trigonal Ga₂InNi₂ in P-3m1, (10-10) surface, slab thickness = 11.0 Å by r2SCAN => vacuum work function 4.76 eV
monoclinic GaNi₈Pt₂ in C2/m, (110) surface, slab thickness = 6.9 Å by HISS (remark: doubtful) => vacuum work function 4.37 eV
monoclinic C₂N₃Sc₈ in C2/m, (110) surface, slab thickness = 5.5 Å by PBEsol => vacuum work function 3.11 eV
monoclinic Hf₂PdSi₂ in C2/m, (100) surface, slab thickness = 8.9 Å by PBEsol => vacuum work function 4.25 eV
Ru2GeSi in P21, (001) surface, 14.3 Å film by TPSS => vacuum work function 4.47 eV
MgSc4C2S in P-6m2, (11-20) surface, 8.4 Å film by PBEsol => vacuum work function 3.23 eV
trigonal PdPtSeTe₃ in P3m1, two-dimensional (2D) nanosheet, 3L by MS-B86bl (remark: doubtful) => vacuum work function 5.13 eV
cubic CuSn₂ in Fm-3m, (111) surface, slab thickness = 11.1 Å by r2SCAN => vacuum work function 4.23 eV
tetragonal CoP₂U in P4/nmm, (100) surface, slab thickness = 5.5 Å by PBEsol => vacuum work function 3.75 eV
trigonal Co₅Fe in P-3m1, (10-10) surface, slab thickness = 13.6 Å by r2SCAN (remark: doubtful: the cells may differ in a second way, such as a distortion that only some of them made, so their differences needn't come from the stated change) => vacuum work function 4.76 eV
monoclinic Cu₂NiSn₄ in C2/m, (010) surface, slab thickness = 8.2 Å by r2SCAN => vacuum work function 4.56 eV
FePt2 in P63/mmc, (11-20) surface, 8.6 Å film by HSEsol => vacuum work function 5.17 eV
tetragonal Pd₂ScY in P4/mmm, (110) surface, slab thickness = 4.7 Å by MS-PBEl => vacuum work function 3.03 eV
Sr3Ca4Zn in P4/mmm, (110) surface, 8.2 Å film by HSE06 => vacuum work function 2.66 eV
orthorhombic Ga₂InPd₈ in Immm, (001) surface, slab thickness = 18.2 Å by r2SCAN => vacuum work function 4.84 eV
hexagonal HfInIr in P-62m, (10-10) surface, slab thickness = 22.1 Å by r2SCAN => vacuum work function 4.24 eV
orthorhombic AgCaGe₂ in Pnma, (110) surface, slab thickness = 9.2 Å by LDA => vacuum work function 4.02 eV
orthorhombic AsAuTe in Pnma, (110) surface, slab thickness = 8.5 Å by r2SCAN => vacuum work function 5.07 eV
MoCo8 in I4/mmm, (101) surface, 12.7 Å film by BEEF-vdW (remark: doubtful) => vacuum work function 4.74 eV
tetragonal Mg₃Y₂ in P4/mmm, (110) surface, slab thickness = 5.3 Å by PBEsol => vacuum work function 3.54 eV
orthorhombic CoTa in Cmcm, (010) surface, slab thickness = 12.4 Å by HISS => vacuum work function 3.81 eV
tetragonal CeP₂Ru₂ in I4/mmm, (100) surface, slab thickness = 4.0 Å by TASK => vacuum work function 3.82 eV
orthorhombic NiPTa in Pnma, (100) surface, slab thickness = 12.1 Å by PBEsol => vacuum work function 4.98 eV
MoNb₂Ti₄, (001)-oriented film, thickness ≈ 12 Å, indexed as {11-20} in the underlying hexagonal cell, Ta substituted for the outermost Nb by LDA => vacuum work function 4.27 eV